Calculated properties

Ge(100)-(2×1) slab with one OH at the same end of every dimer in a row and one H at the opposite end, adsorbed product of the step O-H* + InMe3 → O-InMe2* + CH4, adsorption density 0.78 nm⁻²; r2SCAN on r2SCAN+rVV10 geometries (remark: the product may have lower forms); adsorbate-induced VL shift vs. the surface before adsorption: -0.23 eV
clean Mo(110), band of the twist of NH2 bonded to two Mo (one mode per cell) at the reacting site before the step NH2* → NH* + H* (earlier: NH2 is adsorbed alone), simulation cell of 1.1 nm²; rev-vdW-DF2 (remark: such values missed their lab check in r2SCAN+rVV10); ω$_{harm}$: 623 cm-1